Calculated properties

magnesium-doped o-HfO2 (Pbcn), dopant content 6.25% of cation sites, compensating oxygen-vacancy content 3.12% of oxygen sites (zero stress, one Hf30Mg2O62 special quasirandom structure (SQS)) was studied in r2SCAN+rVV10, where its mean Bader charge on Mg atoms equals 1.76 e, its mean Bader charge on Hf atoms equals 2.73 e and its mean Bader charge on O atoms equals -1.38 e.